We ran HSE06 on monoclinic lanthanum disulfide and found that its computed lowest direct bandgap is 1.78 eV and its computed electronic band gap E_g with SOC included is 1.26 eV.